Computed values

Formula & Symmetry & Case & Theory & Remark & Result \\
\hline
BaRhF6 & R-3m, no. 166 & substitutional oxygen impurity at the fluorine site (OF), 16.7% O & DFT-PBEsol & - & near-Fermi-level density of states (DOS, window half-width ≈ 0.4 eV) 0.131 states/eV per atom; spin polarization ratio near the Fermi energy -18.17 %; net spin magnetisation per cell 2 μ_B; largest local magnetic moment (spin contribution) 0.769 μ_B \\
Sr3Mn2O7 & I4/mmm & neutral Mn vacancy, 48-atom cell & DFT-PBEsol & not the ground state; doubtful: the cell isn't fully relaxed & near-Fermi-level density of states (DOS, window half-width ≈ 0.4 eV) 0.412 states/eV per atom; spin polarization ratio near the Fermi energy 84.43 %; net spin magnetisation per cell 17 μ_B; largest local magnetic moment (spin contribution) 2.302 μ_B \\
MnP-type PdSi & Pnma, no. 62 & substitutional cadmium impurity at the palladium site (CdPd), 1 in 16 & DFT-PBEsol & - & near-Fermi-level density of states (DOS, window half-width ≈ 0.4 eV) 0.308 states/eV per atom \\
W2IrPt & P4/mmm, no. 123 & neutral platinum antisite on the tungsten site (PtW), 36-atom cell & DFT-HSE06 & - & near-Fermi-level density of states (DOS, window half-width ≈ 0.4 eV) 0.494 states/eV per atom \\
BaRh2P2 & I4/mmm, no. 139 & neutral missing barium atom (VBa), 25-atom cell & DFT-PBEsol & - & near-Fermi-level density of states (DOS, window half-width ≈ 0.4 eV) 0.571 states/eV per atom \\
CuGeAsTe & R3m & neutral As interstitial, 28-atom cell & DFT-HSE06 & - & near-Fermi-level density of states (DOS, window half-width ≈ 0.4 eV) 0.287 states/eV per atom \\
HfGaS & P4/nmm, no. 129 & neutral missing hafnium atom (VHf), 24-atom cell & BEEF-vdW & - & near-Fermi-level density of states (DOS, window half-width ≈ 0.4 eV) 0.470 states/eV per atom \\
CsCl-type YbCd & - & substitutional lead impurity at the cadmium site (PbCd), 1 in 16 & r²SCAN+rVV10 & - & near-Fermi-level density of states (DOS, window half-width ≈ 0.4 eV) 5.503 states/eV per atom \\
Mn2AgSnSe4 & I-42m, no. 121 & neutral missing manganese atom (VMn), 32-atom cell & DFT-PBEsol & - & near-Fermi-level density of states (DOS, window half-width ≈ 0.4 eV) 0.304 states/eV per atom; spin polarization ratio near the Fermi energy -9.51 %; net spin magnetisation per cell 3.693 μ_B; largest local magnetic moment (spin contribution) 4.071 μ_B \\
PdNi2 & Immm, no. 71 & substitutional platinum impurity at the nickel site (PtNi), 5.56% Pt & DFT-PBEsol & - & near-Fermi-level density of states (DOS, window half-width ≈ 0.4 eV) 1.474 states/eV per atom; spin polarization ratio near the Fermi energy -61.78 %; net spin magnetisation per cell 15.55 μ_B; largest local magnetic moment (spin contribution) 0.772 μ_B \\
Co2Si & Pnma & Ni substituting for Si, 1 in 8 & mBEEF & - & near-Fermi-level density of states (DOS, window half-width ≈ 0.4 eV) 0.643 states/eV per atom; spin polarization ratio near the Fermi energy -31.54 %; net spin magnetisation per cell 15.69 μ_B; largest local magnetic moment (spin contribution) 1.443 μ_B \\
Ca2RuNiGe2 & P-4m2, no. 115 & substitutional iridium impurity at the ruthenium site (IrRu), 1 in 4 & vdW-DF2 & - & near-Fermi-level density of states (DOS, window half-width ≈ 0.4 eV) 0.662 states/eV per atom \\
La3ZnO6 & Cmc2_1, no. 36 & neutral zinc antisite on the lanthanum site (ZnLa) (site 1 of 2), 40-atom cell & DFT-r2SCAN & - & near-Fermi-level density of states (DOS, window half-width ≈ 0.4 eV) 0.955 states/eV per atom \\
Rh2Al5 & P6_3/mmc, no. 194 & substitutional tin impurity at the aluminum site (SnAl) (next to 8 Al and 4 Rh), 1 in 20 & HLE17 & - & near-Fermi-level density of states (DOS, window half-width ≈ 0.4 eV) 0.228 states/eV per atom \\
rock salt InTe & - & substitutional iodine impurity at the tellurium site (ITe), 1 in 16 & DFT-PBEsol & - & near-Fermi-level density of states (DOS, window half-width ≈ 0.4 eV) 0.455 states/eV per atom \\
C15 NbCo2 & Fd-3m, no. 227 & substitutional antimony impurity at the cobalt site (SbCo), 6.25% Sb & DFT-r2SCAN & - & near-Fermi-level density of states (DOS, window half-width ≈ 0.4 eV) 1.347 states/eV per atom \\
HfPd8Al2 & Immm, no. 71 & neutral missing aluminum atom (VAl), 33-atom cell & DFT-r2SCAN & - & near-Fermi-level density of states (DOS, window half-width ≈ 0.4 eV) 0.351 states/eV per atom \\
AlNbCN & P3m1 & Cl substituting for C, 1 in 9 & OFR2 & - & near-Fermi-level density of states (DOS, window half-width ≈ 0.4 eV) 0.342 states/eV per atom \\
Mg3AgCu2 & P4/mmm, no. 123 & neutral missing copper atom (VCu), 24-atom cell & optB88-vdW & - & near-Fermi-level density of states (DOS, window half-width ≈ 0.4 eV) 0.326 states/eV per atom \\
CaFe4Sb12 & Im-3, no. 204 & substitutional arsenic impurity at the antimony site (AsSb), 1 in 24 & TM & - & near-Fermi-level density of states (DOS, window half-width ≈ 0.4 eV) 0.581 states/eV per atom; spin polarization ratio near the Fermi energy -56.60 %; net spin magnetisation per cell 3.953 μ_B; largest local magnetic moment (spin contribution) 0.636 μ_B \\
Ta3CN2 & P-6m2, no. 187 & substitutional silicon impurity at the carbon site (SiC), 12.5% Si & mTASK & - & near-Fermi-level density of states (DOS, window half-width ≈ 0.4 eV) 0.375 states/eV per atom \\
SbTe5 & P2/m, no. 10 & substitutional phosphorus impurity at the antimony site (PSb), 1 in 4 & DFT-PBEsol & doubtful: it relaxed to a cell whose proportions differ from the given one's by over 8% & near-Fermi-level density of states (DOS, window half-width ≈ 0.4 eV) 0.476 states/eV per atom \\
Mn2PtNi9 & Cmmm & neutral N interstitial, 24-atom cell & DFT-r2SCAN & - & near-Fermi-level density of states (DOS, window half-width ≈ 0.4 eV) 0.837 states/eV per atom; spin polarization ratio near the Fermi energy -49.23 %; net spin magnetisation per cell 25.71 μ_B; largest local magnetic moment (spin contribution) 3.595 μ_B \\
YNiCuSi2 & I-4m2, no. 119 & neutral copper antisite on the nickel site (CuNi), 25-atom cell & DFT-PBEsol & - & near-Fermi-level density of states (DOS, window half-width ≈ 0.4 eV) 0.363 states/eV per atom \\
YAsTe & P4/nmm & neutral Y-on-Te antisite, 48-atom cell & r²SCAN+SOC & doubtful: the cells may differ in a second way, such as a distortion that only some of them made, so their differences needn't come from the stated change & near-Fermi-level density of states (DOS, window half-width ≈ 0.4 eV) 0.206 states/eV per atom \\
Ti5Ru4Ga & P4/mmm, no. 123 & neutral missing ruthenium atom (VRu) (site 2 of 2), 40-atom cell & r²SCAN-L & - & near-Fermi-level density of states (DOS, window half-width ≈ 0.4 eV) 0.514 states/eV per atom \\
Y3Ir2Pd & Cmmm, no. 65 & neutral palladium antisite on the iridium site (PdIr), 24-atom cell & HSE03 & - & near-Fermi-level density of states (DOS, window half-width ≈ 0.4 eV) 0.404 states/eV per atom \\
Zr3TaWC5 & Cm, no. 8 & neutral tantalum antisite on the zirconium site (TaZr) (site 3 of 3), 30-atom cell & vdW-DF-C09 & - & near-Fermi-level density of states (DOS, window half-width ≈ 0.4 eV) 0.279 states/eV per atom \\
Si4C3Ge & Pm, no. 6 & - & DFT-r2SCAN & - & near-Fermi-level density of states (DOS, window half-width ≈ 0.4 eV) 0.089 states/eV per atom \\
IrCoPt & I4mm, no. 107 & substitutional manganese impurity at the iridium site (MnIr), 1 in 18 & DFT-r2SCAN & - & near-Fermi-level density of states (DOS, window half-width ≈ 0.4 eV) 0.977 states/eV per atom; spin polarization ratio near the Fermi energy 1.45 %; largest local magnetic moment (spin contribution) 3.795 μ_B \\
TiNbSi2As2 & P4mm, no. 99 & substitutional vanadium impurity at the titanium site, 1 in 4 & AM05 & - & near-Fermi-level density of states (DOS, window half-width ≈ 0.4 eV) 0.304 states/eV per atom \\
Zr2NbPd & P4/mmm & neutral Zr-on-Pd antisite, 32-atom cell & DFT-HSE06 & - & near-Fermi-level density of states (DOS, window half-width ≈ 0.4 eV) 0.795 states/eV per atom \\